DFT results

crystal & space group & system & functional & work function [eV] \\
\hline
Zr4Zn2O & C2/m & (20-3) surface & r2SCAN & 3.60 \\
Ag$_{6}$In & R-3 & (3-2-12) face & r2SCAN & 4.28 \\
HfGe & Cmcm & (111) face & r2SCAN & 4.19 \\
Pd5Cd3 & I4/mmm & (100) surface & r2SCAN+rVV10 & 4.58 \\